DFT results

1. Au$_2$La$_3$Si$_4$ [C2/m], (010) surface, 6.4 Å thick: BEEF-vdW (remark: doubtful: it includes the strain energy of another functional's geometry) specific surface energy 1.1 J m-2
2. Pd$_2$PtSn$_3$Y$_3$ [P$\bar{6}$2m], (10$\bar{1}$0) surface, 12.9 Å thick: r2SCAN specific surface energy 1.3 J m-2
3. BeS$_5$Zn$_4$ [R3m], (11$\bar{2}$0) surface, 7.4 Å thick: HISS (remark: doubtful: it includes the strain energy of another functional's geometry) specific surface energy 0.5 J m-2
4. Ge$_2$Mg$_2$Rh$_3$ [R$\bar{3}$m], (10$\bar{1}$1) surface, 7.2 Å thick: r2SCAN specific surface energy 1.6 J m-2
5. ScY$_2$Zn [P4mm], (110) surface, 12.1 Å thick: WC (remark: doubtful: it includes the strain energy of another functional's geometry) specific surface energy 1.3 J m-2
6. ZrGa2 [Cmmm], (010) surface, 6.4 Å film: r2SCAN specific surface energy 1.2 J m-2
7. MnPdSi$_2$Y [I$\bar{4}$m2], (100) surface, 4.0 Å thick: PET-OMat-S (machine-learned potential) specific surface energy 1.5 J m-2
8. Cl$_4$Cs$_2$I$_2$Pd [I4/mmm], (100) surface, 12.1 Å thick: HSE06 specific surface energy 0.1 J m-2
9. CoNi$_4$ [I4/m], (110) surface, 3.9 Å thick: MACE-MPA-0 (machine-learned potential) specific surface energy 2.5 J m-2
10. AsTe$_3$Y$_4$ [I4/mmm], (100) surface, 6.0 Å thick: r2SCAN+SOC (remark: doubtful: it includes the strain energy of another functional's geometry) specific surface energy 0.4 J m-2
11. Nb3Cr [Fm-3m], (110) surface, 11.2 Å film: MACE-MPA-0 (machine-learned potential) specific surface energy 2.1 J m-2
12. Cu$_2$S$_2$SeSn [Cmc2$_1$], (110) surface, 17.3 Å thick: HSE06 (remark: doubtful: it includes the strain energy of another functional's geometry) specific surface energy 0.5 J m-2
13. Ag$_2$Nb$_3$Se$_6$Te [Amm2], (010) surface, 10.2 Å thick: optB88-vdW (remark: doubtful: it includes the strain energy of another functional's geometry) specific surface energy 0.9 J m-2
14. AgCu$_5$ [Amm2], (010) surface, 3.9 Å thick: HSE06 (remark: doubtful: it includes the strain energy of another functional's geometry) specific surface energy 1.3 J m-2
15. In$_2$Pt [Fm$\bar{3}$m], (311) surface, 3.8 Å thick: PBEsol specific surface energy 1.1 J m-2
16. As$_2$F$_2$OSr$_2$Ti$_2$ [I4/mmm], (100) surface, 6.0 Å thick: PBEsol specific surface energy 1.2 J m-2
17. Cs3TaO4 [I-42m], (100) surface, 15.3 Å film: PBEsol specific surface energy 0.3 J m-2
18. ordered BaS$_{0.2}$Se$_{0.8}$ [Immm], (100) surface, 9.2 Å thick: GAM (remark: doubtful: it includes the strain energy of another functional's geometry) specific surface energy 0.6 J m-2
19. RuPS [P21/c], (001) surface, 10.8 Å film: HISS (remark: doubtful: it includes the strain energy of another functional's geometry) specific surface energy 0.9 J m-2
20. AsHf$_4$Ir [P4/mcc], (101) surface, 8.4 Å thick: r2SCAN+rVV10 specific surface energy 2.1 J m-2
21. PdNi2Al3 [P4/mmm], (101) surface, 11.1 Å film: PET-OMat-S (machine-learned potential) specific surface energy 1.9 J m-2
22. TiTaNb2N4 [P4mm], (110) surface, 6.5 Å film: PET-OMat-S (machine-learned potential) specific surface energy 1.0 J m-2
23. BaNi3Ga2 [P-1], (100) surface, 8.2 Å film: HSE06 (remark: doubtful: it includes the strain energy of another functional's geometry) specific surface energy 1.1 J m-2
24. MgCu2Zn4 [R-3m], (0001) surface, 12.4 Å film: HSE06 (remark: doubtful: it includes the strain energy of another functional's geometry) specific surface energy 1.1 J m-2
25. GeRh$_2$Zn [P4/mmm], (110) surface, 6.4 Å thick: BEEF-vdW (remark: doubtful: it includes the strain energy of another functional's geometry) specific surface energy 1.1 J m-2
26. Ba2ZnIn [Fm-3m], (110) surface, 11.6 Å film: HSE06 (remark: doubtful: it includes the strain energy of another functional's geometry) specific surface energy 0.4 J m-2
27. CZr$_3$ [R$\bar{3}$m], (11$\bar{2}$0) surface, 8.1 Å thick: HSE06 (remark: doubtful: it includes the strain energy of another functional's geometry) specific surface energy 2.2 J m-2
28. F$_6$TaTl [R$\bar{3}$m], (11$\bar{2}$0) surface, 3.9 Å thick: HSE06 (remark: doubtful: it includes the strain energy of another functional's geometry) specific surface energy 0.1 J m-2
29. CoNi$_2$Ru [R$\bar{3}$m], (11$\bar{2}$0) surface, 3.8 Å thick: r2SCAN (remark: doubtful: it includes the strain energy of another functional's geometry) specific surface energy 2.4 J m-2
30. AgBiMg [P4/nmm], (001) surface, 6.9 Å thick: LDA (remark: doubtful: it includes the strain energy of another functional's geometry) specific surface energy 0.4 J m-2
31. Au$_2$Cu [Pnma], (010) surface, 8.0 Å thick: WC specific surface energy 1.6 J m-2
32. AgBO$_2$ [C2/c], (001) surface, 9.5 Å thick: LDA (remark: doubtful: it includes the strain energy of another functional's geometry) specific surface energy 0.8 J m-2